Simulation summary

- orthorhombic AuBr₃ClK₂ (space group No. 38): HSE transverse speed of sound in a polycrystal 1.245 km/s, elastic Debye temperature 127.1 K